First-principles data

When N substituting for O paired with an Al vacancy defect in θ-Al2O3 [No. 12] (charge 0, spin 1, on the Al site with 4 O at a mean 1.77 Å and the O site with 3 Al at a mean 1.83 Å, about Cs symmetry, nucleus: N with 1 O at 1.27 Å and 1 Al at 2.30 Å, part of the defect and with the most spin) is calculated with HSE06, the ¹⁴N HFC principal value Aii (lowest in magnitude) is -9.03 MHz, the ¹⁴N principal hyperfine coupling constant (middle by magnitude) is 52.0 MHz, the ¹⁴N HFC tensor principal value of greatest magnitude is 55.3 MHz and the core-polarization contribution to the ¹⁴N isotropic hyperfine coupling constant is -39.7 MHz.

When Al substituting for Si paired with a N antisite on the O site in sinoite (Si2N2O) (charge 0, spin 1, about C1 symmetry, nucleus: N with 3 Si at 1.69 to 1.74 Å, 2.74 Å from the atom with the most spin) is calculated with HSE06, the ¹⁴N HFC principal value Aii (lowest in magnitude) is -0.55 MHz, the ¹⁴N principal hyperfine coupling constant (middle by magnitude) is -0.57 MHz, the ¹⁴N HFC tensor principal value of greatest magnitude is 3.80 MHz and the core-polarization contribution to the ¹⁴N isotropic hyperfine coupling constant is -1.33 MHz.

When Ga substituting for Al paired with an Al vacancy defect in AlN (charge -2, spin 1/2, about Cs symmetry, nucleus: N with 3 Al at 1.79 to 1.80 Å, 3.49 Å from the atom with the most spin) is calculated with HSE06 (remark: rough, as it's sensitive to the k-mesh), the ¹⁴N HFC principal value Aii (lowest in magnitude) is -0.04 MHz, the ¹⁴N principal hyperfine coupling constant (middle by magnitude) is -0.05 MHz, the ¹⁴N HFC tensor principal value of greatest magnitude is 3.49 MHz and the core-polarization contribution to the ¹⁴N isotropic hyperfine coupling constant is -1.07 MHz.

When Al substituting for Ga paired with Ca substituting for Ga in GaN (charge +1, spin 1, about C1 symmetry, nucleus: N with 3 Ga at 1.96 to 1.98 Å and 1 Ca at 2.26 Å, 3.84 Å from the atom with the most spin) is calculated with HSE06, the ¹⁴N HFC principal value Aii (lowest in magnitude) is -4.16 MHz, the ¹⁴N principal hyperfine coupling constant (middle by magnitude) is -4.19 MHz, the ¹⁴N HFC tensor principal value of greatest magnitude is 48.6 MHz and the core-polarization contribution to the ¹⁴N isotropic hyperfine coupling constant is -17.9 MHz.

When Cu substituting for B in zincblende BN (charge -1, spin 1/2, about Cs symmetry, nucleus: N with 3 B at 1.49 to 1.51 Å and 1 Cu at 1.82 Å, 1.82 Å from the atom with the most spin) is calculated with HSE06, the ¹⁴N HFC principal value Aii (lowest in magnitude) is 0.56 MHz, the ¹⁴N principal hyperfine coupling constant (middle by magnitude) is 0.73 MHz, the ¹⁴N HFC tensor principal value of greatest magnitude is 12.5 MHz and the core-polarization contribution to the ¹⁴N isotropic hyperfine coupling constant is -3.40 MHz.

When N substituting for O paired with an O vacancy defect in cubic Y2O3 [No. 206] (charge +2, spin 1/2, about C1 symmetry, nucleus: N with 4 Y at 2.21 to 2.89 Å, part of the defect and with the most spin) is calculated with HSE06, the ¹⁴N HFC principal value Aii (lowest in magnitude) is -21.0 MHz, the ¹⁴N principal hyperfine coupling constant (middle by magnitude) is -21.6 MHz, the ¹⁴N HFC tensor principal value of greatest magnitude is 86.8 MHz and the core-polarization contribution to the ¹⁴N isotropic hyperfine coupling constant is -37.7 MHz.